Simulation summary

crystal & space group & theory & electron-phonon resistivity at 300 K [μΩ cm] \\
\hline
BaSrAuGa & R3m & DFT (PBEsol) & 60.5 \\
Hf3AuAl3Si2 & P-62m & DFT (PBEsol) & 128.9 \\
BaIr$_2$BAs & I4mm & DFT (PBEsol) & 39.4 \\
WMoNi$_2$ & Pm & DFT (PBEsol) & 20.4 \\